DFT results

delafossite AlAgO2 in R-3m, #166
functional: HLE16
remark: doubtful
harmonic average of the effective mass of holes over crystal directions: 1.865 m_e

HfNa2Cs2Se4 in C222, #21
functional: MN15-L
harmonic average of the effective mass of holes over crystal directions: 1.488 m_e

ZrNaPO5 in C2/c, #15
functional: BLYP
remark: doubtful
harmonic average of the effective mass of holes over crystal directions: 0.879 m_e

K2Se5 in C2/m, at 1 GPa
functional: MGGAC
harmonic average of the effective mass of holes over crystal directions: 0.510 m_e

Al2ScInN4 in I-4m2, #119
functional: r2SCAN
remark: doubtful
harmonic average of the effective mass of holes over crystal directions: 0.596 m_e

C4Cl3CoO4Pb in R3, on the lattice of C4Cl3CoO4Ge
functional: r2SCAN+D3(BJ)
remark: doubtful
harmonic average of the effective mass of holes over crystal directions: 5.769 m_e

C2H6Hg in P21/c
functional: HSE06+D3(BJ)
remark: doubtful
harmonic average of the effective mass of holes over crystal directions: 2.095 m_e

C9H3Cl2NO2S in C2/c, #15
functional: r2SCAN+D4
harmonic average of the effective mass of holes over crystal directions: 8.129 m_e